{"formula": "tetragonal Ba2Pd4AuSn3", "sg": "No. 115", "xc": "r²SCAN", "cell parameter a [Å]": 4.731, "length of lattice vector c [Å]": 10.77}
{"formula": "trigonal W2S2SeTe", "sg": "No. 156", "xc": "rVV10", "theoretical energy gap between occupied and unoccupied states [eV]": 0.037}
{"formula": "SrYCuSe3", "sg": "P21/m", "xc": "HSE", "ΔH_f [eV per atom]": -1.8}
{"formula": "monoclinic CoSeBr", "sg": "No. 12", "case": "two-dimensional structure, 1L", "xc": "PBEsol+DMFT", "theoretical band gap E_g [eV]": 0.7}
{"formula": "MgCdZn2O4", "sg": "I-4", "case": "neutral Zn vacancy (site 1 of 2), 32-atom cell", "xc": "HSE", "average outward relaxation of the first-neighbor shell around the defect [Å]": 0.446, "maximum atomic displacement in the host lattice [Å]": 0.447}
{"formula": "triclinic In3Ga3P2As4", "sg": "No. 1", "case": "silicon-for-arsenic substitution (SiAs) (site 3 of 4), 1 in every 8 substituted", "xc": "DFT-LDA", "remark": "doubtful: it includes the strain energy of another functional's geometry", "substitution energy E_sub [eV]": 1.3}
{"formula": "monoclinic TaNbMoP3", "sg": "No. 8", "case": "neutral vacancy on the phosphorus sublattice (VP) (next to 3 Mo, 2 Nb and 1 Ta), calculated in a cell of 36 atoms", "xc": "r2SCAN+SOC", "density of states within about 0.4 eV of the Fermi energy [states/eV per atom]": 0.408}
{"formula": "tetragonal CaLaY2Ru", "sg": "No. 123", "case": "neutral vacancy on the lanthanum sublattice (VLa), calculated in a cell of 30 atoms", "xc": "r²SCAN", "density of states within about 0.4 eV of the Fermi energy [states/eV per atom]": 0.902}
{"formula": "tetragonal zirconium diselenide (ZrSe2)", "sg": "No. 129", "case": "antimony-for-selenium substitution (SbSe) (8-fold site), 1 in every 16 substituted", "xc": "N12", "remark": "doubtful: it relaxed to a cell whose proportions differ from the given one's by over 8%", "substitution energy E_sub [eV]": 1.2}
{"formula": "Ba2SnBi2", "sg": "C2/m", "xc": "GAM", "ΔH_f [eV per atom]": -0.4}
{"formula": "orthorhombic Ba2Zn7In", "sg": "No. 21", "case": "lanthanum-for-barium substitution (LaBa), 1 in every 6 substituted", "xc": "r2SCAN+SOC", "density of states within about 0.4 eV of the Fermi energy [states/eV per atom]": 0.553}
{"formula": "trigonal MgLaCuP2 (11-20)", "sg": "No. 156", "case": "8.2 Å slab", "xc": "HSE", "E_vac − E_VBM [eV]": 4.1}